Crystal, System, Method, Average electron effective mass [m0]
zircon-type lutetium vanadate, [110] axis strained uniaxially by +1%, r²SCAN, 1.18